Calculated properties

Task: estimate the DFT-PBEsol result for the (110) surface of HfFePtAl (space group F4̄3m) (4.4 Å film).
Answer: average DOS within approximately ±0.2 eV of the Fermi level 0.808 states/eV per atom and maximum site-projected spin moment 1.127 μB

Task: estimate the DFT-r2SCAN result for the (110) surface of Cd₄SnSe₅ (space group I4/mmm) (11.4 Å film).
Answer: average DOS within approximately ±0.2 eV of the Fermi level 0.132 states/eV per atom

Q: What does DFT-HSE06 give for Ru4FeIr4 (space group I4/mmm)?
A: The average DOS within approximately ±0.2 eV of the Fermi level is 0.725 states/eV per atom, the spin polarisation near the Fermi level is -23.60 % and the maximum site-projected spin moment is 3.417 μB.

Q: What does DFT-r2SCAN give for the (100) surface of CoGa2 (space group I4/mmm) (4.0 Å film) (remark: doubtful)?
A: The average DOS within approximately ±0.2 eV of the Fermi level is 0.695 states/eV per atom.